An Ag interstitial in anatase TiO2 (minimum-energy geometry along the jump path) was studied in HSE06 hybrid DFT (remark: not checked against measurements), where its ΔV_rel (q = +2, E_F = E_V) equals 11.0 Å³ and its relaxation volume ΔV_rel of the +2 charge state, Fermi energy at the conduction band edge equals 10.5 Å³.